We ran rev-vdW-DF2 on the reaction C2H2* → CHC* + H* on Rh(111) (remark: this method missed its lab check) and found that its barrier height from the adsorbed reactant to the transition state is 0.97 eV and its transition-state level on the energy profile, with the gas-phase reactant as zero is -1.89 eV.